Computed values

When Hg2Mo2O7 (mercury molybdenum oxide) in P-1 (calculated at 600 K) is calculated with r2SCAN, the phonon frequency below which 50% of the heat is carried for a grain size of 100 nm is 62 cm-1 and the phonon frequency below which 90% of the heat is carried for a grain size of 100 nm is 765 cm-1.
When LuZnPO in R-3m (at 600 K) is calculated with r2SCAN, the phonon frequency below which 50% of the heat is carried for a grain size of 100 nm is 69 cm-1 and the phonon frequency below which 90% of the heat is carried for a grain size of 100 nm is 140 cm-1.
When BaNiF5 (barium nickel fluoride) in P212121 (calculated at 600 K) is calculated with r²SCAN+U, the phonon frequency below which 50% of the heat is carried for a grain size of 100 nm is 46 cm-1 and the phonon frequency below which 90% of the heat is carried for a grain size of 100 nm is 103 cm-1.
We ran r2SCAN on orthorhombic MnSb2S4 (calculated at 300 K) and found that its phonon frequency below which 50% of the heat is carried for a grain size of 100 nm is 44 cm-1 and its phonon frequency below which 90% of the heat is carried for a grain size of 100 nm is 99 cm-1.